DFT results

Calculations on InGaMgO4 (space group R3m) with PET-OMat-S (machine-learned potential) yield a V/N of 12.1 Å³/atom.